DFT results

m-hafnium oxide, Lu_Hf, charge +1, spin 1, about C1 symmetry, nucleus: O with 3 Hf at 2.05 to 2.17 Å, 3.86 Å from the atom with the most spin
functional: PBEsol on HSE06 geometries
remark: a lower, rearranged state exists
isotropic ¹⁷O hyperfine coupling a: -4.75 MHz
axial ¹⁷O hyperfine coupling b (A∥ = a + 2b): -11.6 MHz
quadrupole coupling eQVzz/h of ¹⁷O: -2.16 MHz
net spin on the atom (in its Voronoi cell): 0.151 electrons

CHCHCCHCCH adsorbed on Ir(100)
functional: r2SCAN+rVV10//rev-vdW-DF2
remark: the same calculation in rev-vdW-DF2 missed its lab check
formation energy (against CH4(g) and H2(g)): 4.89 eV

CH2C(CH2)NCHCH_ad → CH2C(CH2)N_ad + C2H2_ad on NiSi(010) (Ni/Si-term., b < a < c)
functional: rev-vdW-DF2
remark: this method missed its lab check
activation barrier from the adsorbed reactant: 0.80 eV

free-standing (011) slab of polar orthorhombic (Pca21) Hf0.5Zr0.5O2 with 8 cation layers, polar c axis, alternating Hf and Zr planes, 3 O adsorbed as peroxide on each surface per 37 Å² cell
functional: one-shot HSE06 on r2SCAN+rVV10 orbitals and geometries
remark: not checked against measurements; the bare film is only metastable
change in ionisation energy from the bare film (from the bulk band edge, mean of both faces): 2.11 eV